{"formula": "Mg3PtAl3Ge2", "sg": "No. 189", "xc": "r2SCAN meta-GGA", "remark": "doubtful", "density of states within about 0.4 eV of the Fermi level [states/eV per atom]": 0.226}
{"formula": "PdNb2S3Se3", "sg": "No. 8", "case": "2D sheet, 1-layer", "xc": "r2SCAN+D3(BJ)", "density of states within about 0.2 eV of the Fermi level [states/eV per atom]": 0.158}
{"formula": "Na2ZnO2", "sg": "P21/c", "case": "neutral Na vacancy (site 1 of 2), 40-atom cell, from the pure elements", "xc": "r2SCAN+rVV10", "formation energy [eV]": 3.26}
{"formula": "Nb2Mo3", "sg": "C2/m", "case": "(100) surface, 12.9 Å film", "xc": "DFT (PBEsol)", "work function [eV]": 3.72}
{"formula": "YPt2GaGe (100)", "sg": "No. 129", "case": "t_film = 4.1 Å", "xc": "DFT (PBEsol)", "density of states within about 0.2 eV of the Fermi level [states/eV per atom]": 0.516}
{"formula": "Nb13Rh3", "sg": "No. 38", "case": "neutral niobium-site vacancy (site 7 of 7), 32-site supercell, μ_Nb at the Nb-rich limit", "xc": "r2SCAN+D3(BJ)-ATM", "remark": "doubtful: it includes the strain energy of another functional's geometry", "formation energy [eV]": 3.04}
{"formula": "MgHf2Ir3 (110)", "sg": "No. 123", "case": "t_film = 6.7 Å", "xc": "DFT (PBEsol)", "remark": "doubtful", "density of states within about 0.2 eV of the Fermi level [states/eV per atom]": 0.574}
{"formula": "NbW2S3Se3", "sg": "No. 8", "xc": "rVV10", "volume [Å³ per atom]": 20.4}
{"formula": "Ti2Ni3Si4", "sg": "No. 164", "case": "hafnium substituting for titanium, 1-in-8 replacement", "xc": "r2SCAN meta-GGA", "density of states within about 0.4 eV of the Fermi level [states/eV per atom]": 0.382}
{"formula": "BaCoTe2O8 (100)", "sg": "No. 12", "case": "t_film = 4.2 Å", "xc": "r2SCAN+rVV10", "ionization potential [eV]": 6.44}
{"formula": "Ba3Ag2Sn2", "case": "(001)-oriented slab, ~8 Å thick, indexed on the ordered crystal's axes, outermost Sn replaced by Si", "xc": "rMS-RPBEl", "work function [eV]": 2.01}
{"formula": "Bi2Sb4SeTe8", "sg": "No. 8", "case": "2D sheet, layer count 2", "xc": "HSEsol", "theoretical band gap [eV]": 0.79}
{"formula": "TaRuRhGa (100)", "sg": "No. 119", "case": "t_film = 4.1 Å", "xc": "DFT (PBEsol)", "surface energy [J/m²]": 2.48}
{"formula": "CaCoSb2", "case": "(101)-oriented slab, ~8 Å thick, indexed on the ordered crystal's axes, outermost Sb replaced by P", "xc": "TASK", "theoretical band gap [eV]": 0.00}
{"formula": "Mo2VSnS8", "sg": "No. 156", "case": "bismuth substituting for molybdenum (site 1 of 2), 1-in-6 replacement", "xc": "rVV10", "remark": "doubtful", "net spin moment of the cell [μB]": 2.695}
{"formula": "GeO2", "sg": "Ama2", "case": "Se substituting for O (site 2 of 3), 1 in 24", "xc": "MACE-MPA-0 (machine-learned potential)", "substitution energy [eV]": 2.82}
{"formula": "YBiNb2O8", "sg": "No. 82", "xc": "DFT (PBEsol)", "theoretical band gap [eV]": 2.93}
{"formula": "Cu2HgI4", "sg": "No. 111", "case": "aluminum substituting for mercury, 1-in-4 replacement", "xc": "r2SCAN+D4", "substitution energy [eV]": -0.08}
{"formula": "SnPt3S4Se4", "sg": "No. 8", "xc": "rVV10", "formation energy [eV per atom]": -0.41}
{"formula": "CdSiSbAs", "sg": "No. 24", "xc": "HSE06 hybrid DFT", "bulk modulus [GPa]": 59}
{"formula": "ordered Sc2S2.5Se0.5 (010)", "sg": "No. 12", "case": "t_film = 3.7 Å", "xc": "DFT (PBEsol)", "surface energy [J/m²]": 0.68}
{"formula": "Pd3Zn2Al2", "sg": "R-3m", "case": "(10-11) surface, 10.8 Å film", "xc": "mTASK", "work function [eV]": 3.61}
{"formula": "YHBrI", "sg": "No. 164", "xc": "rVV10", "remark": "without LO-TO splitting", "highest zone-center phonon frequency [cm⁻¹]": 979}
{"formula": "AgBSe2", "case": "neutral silver-site vacancy in a sheet, supercell of 32 atoms", "xc": "HSE06 hybrid DFT", "work function [eV]": 6.08}